First-principles data

According to MACE-MPA-0 (machine-learned potential), CsVAs2Se7 in C2 (remark: without LO-TO splitting) has a highest-frequency Γ mode without LO–TO splitting of 260 cm-1.